Calculated properties

| Crystal | Symmetry | System | Theory | Remark | Change in the rigid work of separation per Ga atom (from the pure crystal's) [eV] | Peak traction (in rigid separation) [GPa] | Relative change in the peak traction (from the pure crystal's) [%] |
|---|---|---|---|---|---|---|---|
| Co | P63/mmc | (0001) cleavage with Ga replacing Co atoms at the fracture plane, 4.78 Ga per nm² or 1 per 4 primitive cells of the plane, neutral cell, cut between atomic planes 1.98 Å apart | DFT-PBEsol | not checked against measurements | -0.82 | 32.6 | -10.1 |